First-principles data

r2SCAN run on CaPt2O4 (P42/mmc), (100)-oriented surface, terminated by half a layer of Ca over PtO4 finished: direction-averaged surface stress (tensile positive) = -0.3 N/m
r2SCAN run on SrMg2Pt (Cmcm), (010)-oriented surface, terminated by Sr over 2 Mg finished: direction-averaged surface stress (tensile positive) = 0.6 N/m
r2SCAN run on cubic Laves phase LaIr2, (110)-oriented surface, terminated by half a layer of Ir over LaIr finished: direction-averaged surface stress (tensile positive) = 1.8 N/m
r2SCAN+U+rVV10 run on CrF4 (C2/c), (310)-oriented surface, terminated by F over half a layer of F, F, half a layer of F, F, F, Cr2F, 2 F, half a layer of F, F, 2 Cr, 3 F, half a layer of F and F finished: direction-averaged surface stress (tensile positive) = 0.0 N/m
r2SCAN+rVV10 run on C14H8AgN5 (C2/c), (110) surface, ending in Ag over N, H and N finished: direction-averaged surface stress (tensile positive) = 0.3 N/m
r2SCAN run on Cu2MnSiSe4 (Pmn21), (120)-oriented surface, terminated by CuSe over MnSe and Se finished: direction-averaged surface stress (tensile positive) = 0.0 N/m
r2SCAN run on Sc4TeSe (P21/m), (10-1) surface, ending in Te over Sc finished: direction-averaged surface stress (tensile positive) = 1.2 N/m
r2SCAN+rVV10 run on Al2TeSe4 (I4/m), (101)-oriented surface, terminated by Se over Al, Se and Te finished: direction-averaged surface stress (tensile positive) = -0.3 N/m